compound  space group  case  functional  result
lead diselenide (PbSe₂)  Pbcn  -  GFN1-xTB (tight binding)  volume per atom 27.3 Å^3/atom
C₁₀H₈As₃O₆Ta  C2  -  HLE17  calculated lowest direct bandgap 1.965 eV
Rh₆CuNiAl₄ intermetallic  I4/mmm  under biaxial strain of +2.4% in the (001) plane, other dimensions fixed  GGA-PBEsol  calculated band gap 0.00 eV
SrSiF  R3̄m  -  GGA-PBEsol  volume per atom 19.7 Å^3/atom
Ti₆In₂O (titanium indium oxide)  Fm3̄m  -  r2SCAN meta-GGA  relative energy E_rel (reference: P3̄m1 structure) 20.01 meV per atom
As₂S₂Se  R3̄m  +1.5% isotropic strain within the (0001) plane  PET-MAD-S 1.6+D3(BJ) (machine-learned potential)  strain energy 3.463 meV per atom; average in-plane stress (tensile positive) 1.716 GPa
Mg₃IrO₆ (magnesium iridium oxide)  R3̄  -  AM05  formation energy -1.78 eV atom⁻¹
Sn3ZrSSe7  Cm  -  r2SCANh  calculated lowest direct bandgap 1.189 eV